{"formula": "tetragonal Sc-Ni-Sn compound Sc2Ni2Sn", "sg": "#127", "case": "(100) surface plane, 10.7 Å film", "xc": "r2SCAN", "electronic density of states near the Fermi level (within about 0.2 eV) [states/eV per atom]": 0.516}
{"formula": "HfNb2TiC4", "sg": "C2/m", "case": "(010) surface, 4.7 Å film", "xc": "optB88-vdW", "electronic density of states near the Fermi level (within about 0.2 eV) [states/eV per atom]": 0.589}